First-principles data

r2SCAN + T-matrix predicts that Cr substituting for Si (CrSi) in zinc-blende GeSi [No. 216] (ordered model, neutral, 2 unpaired electrons) (remark: not checked against measurements; leaves out scattering by the defect's spin or reorientation; the real, disordered material conducts heat much less well) has a frequency of resonant phonon scattering of 2.3 THz.

ωB97M-V//ωB97X-D3(BJ) gives the gas-phase dissociative electron attachment e⁻ + SnCl2(NHMe2) → SnCl(NHMe2)⁻ (as loosely held pieces) + Cl (remark: not checked against measurements) a thermochemical reaction threshold ΔE(0 K) of 3.47 eV.

rev-vdW-DF2 predicts that the reaction CH2NCCH* → CHCNCH* + H* on Ru(10-11) (remark: this method missed its lab check) has an activation energy from the adsorbed reactant of 0.74 eV and an apparent activation energy relative to the gas-phase reactant of -3.87 eV.

PBEsol ΔSCF on r2SCAN+rVV10 geometries predicts that a surface Ni atom (bonded to 4 Si, and to Cl and W of the adsorbate; 0.3 Å above the adsorbate-free surface's top heavy atom) beside intact adsorbed WOCl4 on NiSi(010) (clean surface, Pnma indexing, b = shortest axis) (coverage 0.89 per nm²) (remark: its lab check passed, but had no case like this; the thin slab distorts; the surface is metastable, as it has a lower form; at best metastable, as a reacted form is lower) has a nickel 2p3/2 core-electron binding energy shift (ΔCEBE) from the same level in the substrate of -0.69 eV.